Simulation summary

non-crystalline TiO$_2$ with 4.1 surface OH groups per square nanometer, reaction TiCl4 → TiCl3* + Cl*, cell footprint 1.46 nm²
functional: r2SCAN+rVV10
remark: this method missed its lab check on barriers; one patch of a glass that a learned potential made; the adsorbed molecule has a nearly broken bond
activation barrier (from the adsorbed state): 0.48 eV

O-site F dopant in amorphous InGaZnO (In/Ga/Zn = 1/1/2), O site with Zn–O = 1.97 Å and In–O = 2.12, 2.17, 2.30 Å before defect formation, E$_F$ = E$_{CBM}$, chemical potentials from ½F$_2$ and ½O$_2$
functional: DD-PBE0
remark: a learned potential made the glass; not checked against measurements; one site in one model
formation energy (charge +1): -0.09 eV

substitutional Ga at the Si site 0.6 Å below the Co/Si-terminated CoSi(100) surface
functional: RPBE on rescaled rev-vdW-DF2 geometries
remark: the same calculation in rev-vdW-DF2 missed its lab check on pure metals; the clean slab may be magnetic
substitution energy (Ga taken from gaseous GaH3 minus 3/2 H2, Si returned to solid Si): -0.65 eV

aqueous conversion of [Mn(HO2)2(H2O)4] (octahedral, sextet, ligand bound by 2 O, protonated at O ×2) to [Mn(HO2)2(H2O)3] (trigonal bipyramidal, sextet, ligand bound by 2 O, protonated at O ×2), balanced by liquid water; ligand, in any protonation state: peroxide
functional: LC-ωPBE-D3(BJ)/SMD//B3LYP-D4 with no outer waters
remark: not checked against measurements
standard Gibbs energy change at 25 °C: -6.4 kJ/mol

wurtzite ZnO (P63mc), S on O's site next to a vacancy of O, charge +2, atom: Zn with 2 O at 1.87 Å and 1 S at 2.21 Å, 2.2 Å from the defect
functional: PBEsol ΔSCF on r2SCAN geometries
remark: such values missed their lab check, which had only other elements
core-level Zn 2p binding-energy shift (relative to the perfect crystal): 1.71 eV

amorphous SiO$_2$ bearing 4.1 Si-CH$_3$ per nm², with adsorbed NF$_3$, molecular adsorption, coverage 0.69 nm⁻²
functional: r2SCAN+rVV10
remark: not checked against measurements; one small patch, and a learned potential made the glass; at best metastable, as a reacted form is lower in r2SCAN+rVV10
adsorption energy (negative if bound): -0.34 eV

amorphous Si$_{30}$B$_8$O$_{72}$ (borosilicate glass, 4 B : 15 Si), reaction Si-O + HF → Si-F + H-O of one molecule with one Si-O bond, for one 1.62 Å Si–O bond chosen for its low-energy transition state, attacked Si coordinated by 4 O, leaving O by 2 Si, Si–O–Si angle 130°
functional: r2SCAN on r2SCAN+rVV10 geometries
remark: not checked against measurements; the glass is a bond-switching model
energy of the molecule beside the bond before it reacts (relative to the free gas and the empty glass): -0.35 eV

low-density non-crystalline InGaZnO$_4$ (mass density 4.75 g/cm³), O atom (bonded to 1 In, 1 Ga and 1 Zn; 3.75 Å from the defect) at interstitial H (charge -1; as H on metal; nearest metals Ga at 1.7 Å, Zn at 1.7 Å, Zn at 3.4 Å, In at 3.6 Å and Zn at 3.6 Å)
functional: LAK on r2SCAN geometries
remark: such values missed their lab check; a learned potential made the glass; usually not the lowest form at this charge
quadrupole coupling C_Q of ¹⁷O: 4.50 MHz

a shorted capacitor of polar (Pca21) Hf0.5Zr0.5O2 (111) between Ir(111) electrodes, 8 cation planes thick, ordered alloy, fcc Ir strained to fit the film, abrupt single-domain model, polarization counted from cubic fluorite
functional: PBEsol with a finer k-mesh on r2SCAN+rVV10 geometries
remark: the same calculation in HSE06 missed its lab check
electron barrier (interface that the polarization points away from): 1.86 eV
electron barrier (interface that the polarization points toward): 1.98 eV
hole barrier (interface that the polarization points away from): 2.15 eV
hole barrier (interface that the polarization points toward): 2.03 eV

lone iridium adatom at a B step on Ir(111) whose edge has silver in every second site
functional: transition-state theory on RPBE with r2SCAN+rVV10's prefactor
remark: the same calculation in r2SCAN+rVV10 missed its lab check on barriers; the adatom is metastable, as it's lower once it enters or rearranges the surface; the added element's arrangement is assumed
rate per path of hopping on the terrace (25 °C): 32000 s⁻¹
rate per path of hopping on the terrace (100 °C): 1.2e+06 s⁻¹
rate per path of hopping on the terrace (250 °C): 7.9e+07 s⁻¹
rate per path of hopping on the terrace (400 °C): 7.9e+08 s⁻¹

O_i point defect near the interface of a-Al$_2$O$_3$ on a-InGa$_3$Zn$_2$O$_8$, 0.9 Å into the amorphous InGa3Zn2O8 from interface 2, bonded to 1 Al + 1 Ga + 1 O at charge +2, bonded to 1 Ga + 1 In + 1 Zn at charge -2
functional: HSE
remark: one site in one model; a metastable level; the glass itself may hold the carrier; this method missed its lab check; includes rebonding
vertical level above valence band of amorphous InGa3Zn2O8 (charge +1 to 0): 2.65 eV
relaxation energy after the vertical transition (charge +1 to 0): 1.99 eV
mass-weighted displacement ΔQ between the charge states (+1/0): 12.6 amu^½ Å

RuAl (Pm-3m), Co migration by the vacancy mechanism, on Ru's site, paired with a vacancy of Ru, rich limits set by the pure elements or spontaneous vacancies, ignoring other compounds
functional: r²SCAN
remark: this method missed its lab check; an upper bound; diffusion in real samples may be far faster
activation energy of diffusion with equilibrium vacancies (Ru-rich): 3.91 eV
activation energy of diffusion with equilibrium vacancies (Al-rich): 2.49 eV

C15 ZrMo$_2$ (#227), cell and coordinates from the r²SCAN meta-GGA
functional: LAK
mean Fermi velocity: 6.46 ×10⁵ m/s

gaseous ZrC20H40O5 in the saturated vapor over solid Zr2(thd)2(OiPr)6, molecular crystal, space group P-1, 1 formula unit per primitive cell, an ordered model of a disordered crystal
functional: rev-vdW-DF2
remark: this method missed its lab check on differences between like compounds; melting and decomposition are ignored; this method overstates metal-organics' vapor pressures, on average over tenfold; a very soft mode may overstate the entropy and pressure; this functional's sublimation energies depend on the pseudopotentials
mole fraction (at the temperature where the vapor pressure is 1 Torr): 0.91

gas-phase dissociative electron attachment e⁻ + Rh(EtCp)(C2H4) → Rh(C2H4) + EtCp⁻
functional: PBE0-D3(BJ)//ωB97X-D3(BJ)
remark: not checked against measurements
thermochemical threshold energy at 0 K: 1.55 eV

AlH3(NEtMe2) adsorbed on bare Cu(111), molecular adsorption, coverage 1.14 nm⁻²
functional: rev-vdW-DF2
remark: at best metastable, as a reacted form is lower in r2SCAN+rVV10
shortest bond from adsorbate Al to surface Cu: 2.51 Å

Rh-on-Rh(111) thermal ALD with bis(ethylene)(cyclopentadienyl)rhodium dosed before H$_2$O$_2$ in each cycle, doses: 10 Pa for 2 s then 100 Pa for 10 s, with 5 s purges
functional: a mean-field microkinetic model on optB88-vdW//rev-vdW-DF2 (worse than guessing on published processes)
remark: this model missed its lab check; depends on steps whose barriers are unknown; the model has no sink for the precursor's carbon, so any that stays limits growth; no sign that the precursor is stable
highest temperature of the ALD window (scanned from 50 to 400 °C): 400 °C

NaCl-type MgO–CaO superlattice with (001) orientation, repeat unit of 3 then 1 cation planes, zero applied stress, space group P4/mmm, axes a ≤ b of the pseudocubic cell
functional: r2SCAN+rVV10
remark: this method missed its lab check
soft-mode frequency along a: 250 cm-1
soft-mode frequency along b: 250 cm-1
soft-mode frequency along c: 192 cm-1
soft-mode share of the ionic permittivity along a: 0.89
soft-mode share of the ionic permittivity along b: 0.89
soft-mode share of the ionic permittivity along c: 0.65

P in place of one Si atom 5.1 Å below the Si-terminated C49-TiSi2(021) surface, axes a < c < b
functional: rev-vdW-DF2
remark: this method missed its lab check on pure metals; the real surface would probably be partly covered by its own adatoms
substitution energy (P taken from gaseous PH3 minus 3/2 H2, Si returned to solid Si): -0.44 eV

OsAl (#221), osmium self-interstitial (Os$_\text{i}$)
functional: r2SCAN + defect scattering theory
remark: not checked against measurements; a host atom left its site as it relaxed; spin-orbit coupling would change it
residual resistivity in the dilute limit: 13.7 μΩ cm per at.%

amorphous oxide with a metal composition of In:Ga:Zn = 1:3:2, In atom (bonded to 4 O; to 5 O without the defect; 2.85 Å from the defect) at interstitial H (charge -1; as H on metal; nearest metals In at 1.8 Å, Zn at 2.0 Å, In at 2.8 Å, Ga at 2.9 Å and Zn at 3.2 Å)
functional: r²SCAN
remark: not checked against measurements; a learned potential made the glass; usually not the lowest form at this charge; without the cell's charged background, about 0.2 eV higher per unit of positive charge; with the core hole its sign may differ
initial-state In 1s binding-energy shift (relative to its element's mean in the defect-free film): 0.18 eV
initial-state In 1s binding-energy shift (relative to the same atom without the defect): -0.07 eV

N impurity at the hcp Ru (11$\bar{2}$3)[1$\bar{1}$00] symmetric tilt GB, interstitial site, solute coverage 1.21 atoms/nm²
functional: LAK + Landauer transport
remark: the same calculation in r2SCAN missed its lab check on pure metals' clean boundaries; may not be converged
specific resistance added to the clean boundary's: -0.048 fΩ m²
specific resistance: 0.609 fΩ m²
mean electron reflection probability: 51.6 %
Landauer conductance per area: 0.8473 ×10¹⁵ S/m²

α-Al$_2$O$_3$, silicon–carbon complex (Si$_\text{Al}$–C$_\text{Al}$), defect charge +2, C3 point symmetry
functional: RPBE at r2SCAN's lattice
mean distance from C to 3 O neighbours (for the defect's C, 80-site cell, one k-point): 1.307 Å
mean distance from Si to 3 O neighbours (for the defect's Si, 80-site cell, one k-point): 1.779 Å

formation of NH$_2$* and OH* from NH$_3$* and O* on Ni-terminated δ-Ni$_2$Si(100), axes chosen so that b < a < c
functional: rev-vdW-DF2
N-H distance in the transition state (breaking bond): 1.36 Å
H-O distance in the transition state (forming bond): 1.19 Å
magnitude of the transition state's imaginary frequency (rigid slab): 892 cm-1
net Bader charge on the adsorbate in the transition state: -1.42 e
zero-point correction to the forward barrier: -0.14 eV

reaction in which HO$_2$⁻ in water oxidizes the silicon–silicon bond of the Si model cluster Si(SiH$_3$)(OH)F-SiH$_3$, microsolvated by 3 additional H2O, c(etchant) = 1 mol/L, oxidation in multiple steps
functional: ωB97M-V/SMD//B3LYP-D4
remark: this method missed its lab check; the change with temperature is unreliable
Gibbs energy barrier at 80 °C (largest rise from the reactants or any minimum reached first): 42.7 kJ/mol
log10 of the Eyring rate per bond in s⁻¹ (80 °C, 1 mol/L of etchant): 6.5

gaseous MnCl(CO)4, name: tetracarbonylchloromanganese
functional: ωB97M-V without VV10//ωB97X-D3(BJ)
dipole moment: 2.59 D

Mn-for-Rh substitution at the coincidence-site-lattice interface of RhAl(110) with O-terminated α-quartz SiO$_2$(0001), solute at the most compressed of the Rh sites, 1.25 nm² of interface per solute, matching 10:6 surface unit cells, rotated 0°, SiO$_2$ at 0.9% and -1.1% strain
functional: r²SCAN
remark: not checked against measurements; an idealized interface, with no sites tried inside the SiO2; the partner has distorted
segregation energy from a substitutional site in bulk RhAl (negative if bound): -0.59 eV

amorphous In-Ga-Zn oxide (In:Ga:Zn = 2:1:3), O atom (bonded to 1 In, 1 Ga and 2 Zn at 1.85 to 2.22 Å), defect-free, quenched sample 2
functional: r2SCAN with semicore states
remark: such values missed their lab check; a learned potential made the glass
quadrupole coupling C_Q of ¹⁷O: 2.24 MHz

[AuCl$_3$(H$_2$O)] in aqueous solution, square-planar configuration, multiplicity 1
functional: ωB97M-V/SMD//B3LYP-D4 with 12 explicit outer waters
total intrinsic atomic orbital charge on the outer waters: 0.21 e

gaseous H2NO, name: aminoxyl radical
functional: ωB97X-D3(BJ)
Hirshfeld charge on the N atom: -0.07 e
Hirshfeld charge on the O atom: -0.23 e
Hirshfeld charge on each H atom: 0.15 e
Hirshfeld spin population on the N atom: 0.38
Hirshfeld spin population on the O atom: 0.58
Hirshfeld spin population on each H atom: 0.02

the aqueous equilibrium [Fe(H2O)6]³⁺ + C3H4N2 ⇌ [Fe(C3H4N2)(H2O)5]³⁺ + H2O, ligand, in any protonation state: pyrazole
functional: LC-ωPBE-D3(BJ)/SMD//B3LYP-D4 with no outer waters
remark: the same calculation in ωB97M-V/SMD missed its lab check; the method's mean absolute error on like measurements is 8.8 log units
log10 of the binding constant at 25 °C: 4.4

decomposition of adsorbed Zn(acac) to adsorbed Zn and adsorbed acac on the (111) surface of nickel, acac: acetylacetonate
functional: harmonic transition-state theory on rev-vdW-DF2
remark: this method missed its lab check on barriers
log10 of the forward rate constant in s⁻¹ (200 °C): 7.7
log10 of the forward rate constant in s⁻¹ (300 °C): 8.4
log10 of the forward rate constant in s⁻¹ (400 °C): 8.8
log10 of the backward rate constant in s⁻¹ (300 °C, per site at unit coverages): 10.0